Computed values

* the gas-phase dissociative electron attachment e⁻ + ScMe2 → ScMe⁻ + CH3: PBE0-D3(BJ)//ωB97X-D3(BJ) (remark: not checked against measurements) thermochemical onset at 0 K 1.99 eV
* gas-phase ion-pair formation e⁻ + W(vinyl)F5 → W(vinyl)F4⁺ + F⁻ + e⁻: ωB97M-V//ωB97X-D3(BJ) (remark: not checked against measurements) thermochemical onset at 0 K 9.11 eV
* pristine Co(0001), reaction Ru(tmm)(CO)3 → Ru(tmm)(CO)2* + CO* (Ru(tmm)(CO)3 = tricarbonyl(trimethylenemethane)ruthenium) at a full inhibitor layer of acetylacetone (enol) (bound by Hacac → C5H7O2* + ½ H2; 2.7 per nm²), less one molecule per cell,, 1.47 nm² periodic slab, gas held at 10 Pa: transition-state theory on optB88-vdW//r2SCAN+rVV10 (remark: not checked against measurements; a higher saddle may lie on the way; from a constrained structure, not a true saddle; with estimated vibrations) log10 of the forward rate constant from the adsorbed state (s⁻¹) at 250 °C 4.8
* a-InGaZnO4 obtained at a quenching rate of 3 K ps⁻¹, O atom (bonded to 3 In at 2.09 to 2.11 Å), no defects, quench #8: LAK on r2SCAN geometries (remark: such values missed their lab check; a learned potential made the glass) ¹⁷O C_Q 2.72 MHz
* 3C-SiC in F-43m, Ni on Si's site, charge -1, 3 unpaired electrons, no free-carrier scattering, 1e20 defects/cm³, 300 K, relaxation-time approximation: r2SCAN + T-matrix and Boltzmann transport (remark: this method missed its lab check on dopants that give free carriers; the defect's scattering is probably a little low; leaves out scattering by the defect's spin or reorientation; may not be converged in the phonon mesh) phonon frequency at 50% thermal conductivity accumulation 2.6 THz, MFP below which phonons contribute 50% of the lattice thermal conductivity 2100 nm
* H-covered Si(001)-2×1, strained by +3.0% in its plane, neutral Sn atom on Si's site, 2.51 nm² simulation cell: RPBE//r2SCAN+rVV10 (remark: r2SCAN+rVV10 missed its lab check) ΔE_seg (L9 → L1, surface layer), <0 favourable -0.06 eV, segregation energy to the 2nd atomic layer from the 9th (negative = energetically favored) -0.19 eV, energy of the atom in the third layer between the dimer rows relative to the ninth layer -0.32 eV, third-layer segregation energy under a dimer row, referenced to the ninth layer, negative if favourable 0.14 eV, energy change on moving the atom from the ninth to the fourth layer, between dimer rows -0.21 eV, E(layer 4, under a dimer row) − E(layer 9) 0.17 eV
* InP (F-43m) with C on 3.12% of the In sites (6.1×10²⁰ cm⁻³), periodic array of neutral dopants, at the undoped r2SCAN+rVV10 lattice, site symmetry 3m, no spin-orbit coupling: r2SCAN (remark: not checked against measurements; another form is close in energy, and other methods may prefer it; other states lie between the host-like edges) calculated shift in bandgap energy from the undoped to the doped crystal (host-like band edges) -0.308 eV
* HfCp2Me2 adsorbed on Mo(110), with half a layer of O in threefold hollows (2×1), molecularly adsorbed at 0.89 per nm²: r2SCAN+rVV10 (remark: at best metastable, as a reacted form is lower in r2SCAN+rVV10) shortest C_ads–Mo_surf bond distance 2.33 angstrom, maximum change in Hf–C bond length upon adsorption 0.150 angstrom, maximum change in C–H bond length upon adsorption 0.014 angstrom
* NO adsorbed on amorphous HfO2 with 6.7 OH per nm², coverage 0.84 per nm², intact: RPBE-D3//r2SCAN+rVV10 (remark: not checked against measurements; one small patch, and a learned potential made the glass) adsorption energy (negative if bound) -0.28 eV
* amorphous H12Si108 (a-Si:H, 10 at.% H), reaction Si-H + H2 → Si-H + H2 of one molecule with one Si-H bond, attack on Si at one representative 1.5 Å bond, its nearest-neighbour distances being 1.50 Å to H and 2.33, 2.35 and 2.48 Å to Si, with the outgoing H attached to 1 Si: transition-state theory on r2SCAN+rVV10 (remark: not checked against measurements; a learned potential made the glass; other bonds change too; may be several orders of magnitude too high; no tunnelling or back reaction) log10 rate coefficient (s⁻¹, molecule already at the bond, 25 °C) -24.9
* two-atom system of uncharged Ge and In in free space, lowest electronic state found, relative to the separated-atom limit: scalar-relativistic PBE0 (remark: not checked against measurements; the basis may hold a barely bound electron too tightly) pair potential V(r) at r = 0.45 Å 3224.8 eV
* the (213) twin boundary in MnP-type NiSi: r2SCAN r_max of interstitial sites (site centre to nearest nucleus) 1.95 angstrom
* gaseous NbF5(PH3), name: pentafluoro(phosphine)niobium: binary-encounter-Bethe (BEB) theory on Hartree-Fock orbitals with an ωB97M-V threshold (remark: not checked against measurements; Hartree-Fock's electronic state may differ from DFT's) maximum of the total ionization cross section σ_ion(E) for electron collisions 11.5 Å², incident electron energy at maximum ionization cross section 106 eV
* ZrO2(-111) (monoclinic, clean surface), ordered monolayer of the amine C8H19N (R-NH2 → RNH2*, R = octyl), coverage 4.51 molecules nm⁻², 2 per surface cell: rev-vdW-DF2 (remark: not checked against measurements) grafting energy per molecule from the vapour onto the ungrafted surface (favourable when negative) -1.55 eV, energy change per unit area on reaction of the gas with the uncoated surface (negative if energy is released) -7.0 eV/nm²
* an O vacancy near the interface of monoclinic HfO2(001) on amorphous SiO2, 1.9 Å into the amorphous SiO2 from interface 2, at a site bonded to 2 Si: HSE06 (remark: one site in one model; this method missed its lab check) isotropic part of the 29Si hyperfine tensor at the atom with the largest spin, charge state +1 -346.2 MHz
* attack by water, facilitated by aqueous H2PO4⁻, that cleaves the Si–N linkage of a Si(NHSiH3)3-NH2 cluster representing silicon nitride, associative pathway, 3 additional explicit waters, etchant concentration 1 mol/L: PBE0-D3(BJ)/SMD//B3LYP-D4 (remark: this method missed its lab check) free energy of the pre-reaction complex with respect to the isolated reactants at 25 °C 5.9 kJ/mol, ΔG_TS1 referenced to the separate reactants (Si–O bond making and H transfer, T = 25 °C) 37.8 kJ/mol, G_rel of the intermediate (adduct, 25 °C, separated reactants as reference) 4.4 kJ/mol, ΔGPC relative to isolated reactants (T = 25 °C) -55.6 kJ/mol
* reaction MoH(NH2)Cp2* → MoHCp2* + NH2* on Mo/N-terminated β-Mo2N(001): harmonic transition-state theory on RPBE//rev-vdW-DF2 log10 of the forward rate coefficient in s⁻¹ at 200 °C 6.4, log10 of the forward rate coefficient in s⁻¹ at 300 °C 7.6, log10 of the forward rate coefficient in s⁻¹ at 400 °C 8.5, log10 of the reverse rate constant in s⁻¹ at 300 °C, per site at unit coverages 7.1
* an intermediate of the gas-phase reaction SiCl(CH3)3 + Si(NH2)(OSiH3)3 → Si(CH3)3(NH2) + SiCl(OSiH3)3, singlet, whose only reacting bonds are the old Si-N and the new Si-N; second reactant: a molecular model of an amino group on oxide; surface modeled: silicon oxynitride: PBE0-D3(BJ)//ωB97X-D3(BJ) (remark: not checked against measurements) relative enthalpy ΔH at 298 K (isolated reactants taken as zero) 10.0 kJ/mol
* Si adatom on Si-terminated fluorite NiSi2(311), unreconstructed, termination with the lowest surface energy: r2SCAN (remark: not checked against measurements; a lower path may exist; this ideal face wouldn't be stable in equilibrium) Vineyard frequency prefactor, hop along [0-11] 31 THz, absolute value of the imaginary vibrational frequency at the transition state, along [0-11] 1.8 THz
* the reaction Ta(NH)I4* → TaNI4* + H* on N-terminated ε-TaN(10-11): rev-vdW-DF2 (remark: this method puts whole depositions too far uphill) reaction energy with each species adsorbed separately -0.90 eV
* reaction RhO(OH)2(g) → Rh(OH)2(g) + O(g): r2SCAN-D4//ωB97X-D3(BJ) (remark: not checked against measurements) 0 K bond dissociation energy 4.55 eV
* a-Ta2O5 with a surface OH coverage of 4.7 per nm², reaction O-H* + Hf(NMe2)4 → O-Hf(NMe2)3* + HNMe2 (Hf(NMe2)4 = tetrakis(dimethylamido)hafnium) at a full inhibitor layer of bis(dimethylamino)dimethylsilane (bound by SiMe2(NMe2)2 + H* → SiC4H12N* + C2H7N; 3.1 per nm²), 1.27 nm² periodic slab, gas held at 10 Pa: transition-state theory on r2SCAN+rVV10 (remark: not checked against measurements; from a constrained structure, not a true saddle; one patch of a glass that a learned potential made; the slab has a lower form; with estimated vibrations) base-10 logarithm of the Arrhenius A factor for reaction from the adsorbed precursor state in s⁻¹ at 250 °C 8.5
* bare W(110) surface, C atom (bonded to 3 H and C; C-C 1.51 Å) of intact adsorbed acetone, areal coverage of 0.88 per square nanometer: r2SCAN ΔSCF on r2SCAN+rVV10 geometries (remark: not checked against measurements) core-level C 1s binding-energy shift (relative to C bonded to 3 H and C in gaseous acetone, after adding the adsorbate-free surface's work function) -1.74 eV, initial-state part of the C 1s shift (relative to C bonded to 3 H and C in gaseous acetone, after adding the adsorbate-free surface's work function) 0.64 eV, final-state (screening) part of the C 1s shift (relative to C bonded to 3 H and C in gaseous acetone, after adding the adsorbate-free surface's work function) -2.38 eV
* clean C54 TiSi2(001) versus amorphous SiO2 with 4.1 OH groups per nm², initial uptake of MoCl5 after the inhibitor (dimethylamino)trimethylsilane (100 Pa; a full layer wherever it stays), 10 Pa precursor partial pressure: transition-state theory on r2SCAN+rVV10 (no better than guessing on published processes) (remark: this method missed its lab check on sticking probabilities; first steps on ideal surfaces, not a film's selectivity; one patch of a glass that a learned potential made; the slab has a lower form; this approach missed its lab check on selectivity) decimal log of the ratio of uptake rates on TiSi2(001) and on SiO2 at 250 °C 16.2
* freestanding (001)-oriented rutile GeO2 (P42/mnm) film 10 cation layers thick, no adsorbates: r2SCAN+rVV10 (remark: not checked against measurements) mean bond distance from surface O to its 2 nearest-neighbor cations 1.88 angstrom, average Bader charge of 2-fold coordinated surface O -1.17 e
* HCO adsorbed on Ru(10-15) precovered with 0.6 cymene per nm², 1.69 nm² cell, cymene: p-cymene: RPBE//rev-vdW-DF2 (remark: the same calculation in rev-vdW-DF2 missed its lab check on clean surfaces; the search may have missed a lower arrangement of the layer) formation energy E_f with respect to gaseous CH4, H2O and H2 1.49 eV
* a free-standing (101) film of 5 cation layers cut from tetragonal (P42/nmc) Hf0.5Zr0.5O2, indexed on a 3.6 × 3.6 × 5.2 Å cell, Hf and Zr in alternate planes, with 1 × (O replaced by 2 F) on each face per 45 Å² cell: PBEsol on r2SCAN+rVV10 geometries (remark: not checked against measurements) surface energy per unit area (mean of both faces, relative to the crystal and free HF and H2O at 0 K) 0.4 J m⁻², E_form referenced to monoclinic P21/c bulk and free molecular HF and H2O at 0 K 211.4 meV per cation, bulk energy of the parent phase with respect to monoclinic P21/c bulk 106.6 meV per cation, ΔE_rxn per O exchanged for 2 F (clean-slab reference, HF consumed, H2O formed, negative if favored) -2.376 eV, vacuum-level difference ΔE_vac between the two sides (absolute value) 0.03 eV
* alpha-quartz silicon(IV) oxide, B-H pair (B_Si–H_i), total magnetization (μB): 1 for q = -1, 0 for q = -2: r2SCAN (remark: one charge is never the lowest (negative U); it has rearranged away from the named sites; the pair isn't bound at some charges; one vibration describes it poorly; such barriers missed their lab check, and real ones can be far lower) classical electron capture barrier at charge -1 from the configuration coordinate diagram 0.14 eV, activation barrier for capture of an electron at charge -1, Marcus model 0.04 eV, non-radiative hole-capture barrier by Marcus theory, starting from charge state -2 0.44 eV
* CH2CHCH2O(ads) on Cu(111): RPBE//rev-vdW-DF2 (remark: the same calculation in rev-vdW-DF2 missed its lab check) formation energy E_f with respect to gaseous CH4, H2O and H2 4.87 eV
* hafnium(III) nitride in Fm-3m, No. 225, H bound to the Hf vacancy, H coordinated by 1 N: r2SCAN H Bader charge 0.46 e, H Bader volume 2.6 Å3
* native cobalt oxide, modelled as wurtzite CoO(0001) with 5.7 bridging OH/nm², reaction OH* + aniline → NHPh* + H2O, 1.40 nm² periodic slab model: rev-vdW-DF2//r2SCAN+rVV10 (remark: r2SCAN+rVV10 missed its lab check on barriers; includes a rearrangement of the surface; this method nearly closes the oxide's gap) transition-state energy relative to the adsorbed state 0.70 eV
* wurtzite GaN with Mg on 33.3% of the cation sites and Nb on 16.7% of the cation sites, stress-free, one quasi-random Ga24Mg16Nb8N48 cell: r2SCAN+rVV10 volume per cation 24.48 Å3, c/a ratio 1.573, u_avg (wurtzite internal parameter) 0.3851